DFT results

Compound  Space group  System  Method  Remark  Result
ScZr3C3O  Amm2  (102) slab  PET-MAD, on structures that it relaxed and DFT didn't  on the second side of (102), next to C and Zr  activation energy for dissociative chemisorption of H2(g) (ML potential energies and geometries) 0.19 eV; energy barrier for H2(ads) dissociation from a machine learning force field (MLFF), with structures optimised by the same model 0.37 eV; ETS for H2 dissociation (relaxed and evaluated with an ML potential) 0.19 eV; machine-learned force field (MLFF) energy of side-by-side H2 dissociation products at MLFF-optimized geometries -0.50 eV
LiCd3  P63/mmc  (10-10) slab  PET-MAD, on structures that it relaxed and DFT didn't  on (10−10), next to Cd and Li  activation energy for dissociative chemisorption of H2(g) (ML potential energies and geometries) 1.20 eV; ETS for H2 dissociation (relaxed and evaluated with an ML potential) 1.20 eV; machine-learned force field (MLFF) energy of side-by-side H2 dissociation products at MLFF-optimized geometries 0.43 eV
ZrIrZn  Cmcm  (130) slab  PET-MAD, on structures that it relaxed and DFT didn't  on (130), with the saddle 0.17 eV below the gas  activation energy for dissociative chemisorption of H2(g) (ML potential energies and geometries) 0.00 eV
ZrPt2Cu  Pmmn  (001) slab  PET-MAD, on structures that it relaxed and DFT didn't  on (001), next to Pt  activation energy for dissociative chemisorption of H2(g) (ML potential energies and geometries) 0.05 eV; energy barrier for H2(ads) dissociation from a machine learning force field (MLFF), with structures optimised by the same model 0.27 eV; ETS for H2 dissociation (relaxed and evaluated with an ML potential) 0.05 eV
LaGaTe2  P21/m  (011) slab  PET-MAD, on structures that it relaxed and DFT didn't  on (011), next to Ga, La and Te  activation energy for dissociative chemisorption of H2(g) (ML potential energies and geometries) 0.87 eV; energy barrier for H2(ads) dissociation from a machine learning force field (MLFF), with structures optimised by the same model 1.01 eV; ETS for H2 dissociation (relaxed and evaluated with an ML potential) 0.87 eV; machine-learned force field (MLFF) energy of side-by-side H2 dissociation products at MLFF-optimized geometries 0.84 eV